{"compound": "C15 Pt2Yb", "system": "Cu substitutional on Pt (CuPt), 1 out of 16", "method": "DFT-PBEsol", "near-Fermi-level density of states (DOS, window half-width ≈ 0.4 eV) [states/eV per atom]": 4.556}
{"compound": "TiHf2Se4Te2", "space_group": "C2/m, monoclinic", "system": "La substitutional on Hf (LaHf), 1 out of 6", "method": "BEEF-vdW", "near-Fermi-level density of states (DOS, window half-width ≈ 0.4 eV) [states/eV per atom]": 0.311}
{"compound": "NiAl2O4 (nickel aluminum oxide)", "space_group": "I41/amd, tetragonal", "method": "BEEF-vdW", "near-Fermi-level density of states (DOS, window half-width ≈ 0.4 eV) [states/eV per atom]": 0.441, "spin polarization near the Fermi level [%]": -99.99, "max. atomic spin moment ms [Bohr magnetons]": 1.570}
{"compound": "Sn2Zn2Ba3", "space_group": "C2/m, monoclinic", "method": "mBEEF", "near-Fermi-level density of states (DOS, window half-width ≈ 0.4 eV) [states/eV per atom]": 0.569}
{"compound": "La2Cr2C3", "space_group": "C2/m", "system": "Mo substituting for Cr, 1 in 8", "method": "DFT-PBEsol", "near-Fermi-level density of states (DOS, window half-width ≈ 0.4 eV) [states/eV per atom]": 0.663}
{"compound": "WTaS3Se", "space_group": "P1, triclinic", "method": "r2SCAN+D3(BJ)", "near-Fermi-level density of states (DOS, window half-width ≈ 0.4 eV) [states/eV per atom]": 0.412}
{"compound": "CaFe2BiO6", "space_group": "R3", "system": "Mn substituting for Fe (site 2 of 2), 1 in 8", "method": "DFT-r2SCAN", "near-Fermi-level density of states (DOS, window half-width ≈ 0.4 eV) [states/eV per atom]": 0.140, "spin polarization near the Fermi level [%]": 44.19, "net spin magnetic moment per cell [Bohr magnetons]": 35, "max. atomic spin moment ms [Bohr magnetons]": 3.753}
{"compound": "Al6Mn", "space_group": "Cmcm, orthorhombic", "system": "Ni substitutional on Al (NiAl) (site 1 of 3), 1 out of 24", "method": "TM", "near-Fermi-level density of states (DOS, window half-width ≈ 0.4 eV) [states/eV per atom]": 0.479}
{"compound": "TiZrN", "space_group": "C2/m, monoclinic", "system": "neutral vacancy on the N sublattice (VN), supercell size: 36 atoms", "method": "vdW-DF2", "near-Fermi-level density of states (DOS, window half-width ≈ 0.4 eV) [states/eV per atom]": 0.803}
{"compound": "Sn4AgPd", "space_group": "P4/mmm, tetragonal", "system": "Ge substitutional on Sn (GeSn), 1 out of 16", "method": "DFT-PBEsol", "near-Fermi-level density of states (DOS, window half-width ≈ 0.4 eV) [states/eV per atom]": 0.461}
{"compound": "TcAg2I6", "space_group": "R-3, rhombohedral", "system": "neutral Li in an interstitial position (Li_i), supercell size: 36 atoms", "method": "optB88-vdW", "near-Fermi-level density of states (DOS, window half-width ≈ 0.4 eV) [states/eV per atom]": 0.796}
{"compound": "Ag7Au2", "space_group": "P-62m, hexagonal", "method": "DFT-HSE06", "near-Fermi-level density of states (DOS, window half-width ≈ 0.4 eV) [states/eV per atom]": 0.232}